Simulation summary

We ran DFT-HSE06 on Mg3Zn2HgS6 in P3m1 and found that its lowest optical phonon at the zone centre (negative if imaginary) is 29.07 cm⁻¹.